We ran r²SCAN+rVV10 on tetragonal ZrO2 (P42/nmc) (-2% biaxial strain relative to the polar phase's (011) plane, lowest-energy orientation for this phase) and found that its mean Bader charge of Zr is 2.70 e and its mean Bader charge of O is -1.35 e.